DFT results

compound  case  theory  remark  quadrupole coupling C_Q of ¹⁷O [MHz]  field-gradient asymmetry η
amorphous InGaZnO4  O atom (bonded to 1 In and 2 Ga; to 1 In, 2 Ga and 1 Zn without the defect; 2.53 Å from the defect) at an O vacancy holding one H (charge +1; as H on metal; the missing O was bonded to 1 In, 1 Ga and 1 Zn; nearest metals Zn at 1.9 Å, Ga at 2.0 Å, In at 2.2 Å, Ga at 2.6 Å and Ga at 2.9 Å)  r2SCAN  such values missed their lab check; a learned potential made the glass  4.96  0.74